Simulation summary

When the (201) surface of Y2Be2GeO7 [P-421m] (ending in half a plane of O over half a plane of O and O) is calculated with r2SCAN meta-GGA, the surface relaxation Δz of the outer O atoms (relative to the slab center, outward positive) is -0.29 Å.
When the (101) surface of Ti2Cu [I4/mmm] (ending in half a plane of Cu over Ti) is calculated with r2SCAN meta-GGA, the mean of the two principal surface stresses (tension positive) is 2.5 N/m.
We ran HSE06 hybrid DFT on the N_O–N_O complex in anatase TiO2 [I4_1/amd] (remark: N_O–N_O(+8) has rearranged away from the named sites; N_O–N_O(+8) may not be converged; N_O–N_O(+6) may not be converged; a level of N_O–N_O may be missing) and found that its trap level Et − Ev (+8/+6) is 0.80 eV and its trap depth Ec − Et (+8/+6) is 2.84 eV.
When neutral V_Ba in NbAlBa2O6 [Fm-3m] (in the barium-rich limit) is calculated with r2SCAN meta-GGA, the formation energy before relaxation is 10.33 eV and the total moment difference (final − initial) is 0.0 μB.